First-principles data

- NiSi [Pnma], interstitial F, most stable site, F next to 1 Si and 2 Ni, host Si displaced off the lattice sites: r²SCAN nearest F–Si separation 1.64 angstrom, nearest F–Ni separation 2.00 angstrom, F–vacancy distance (vacancy on the nearest ideal Si site) 0.78 angstrom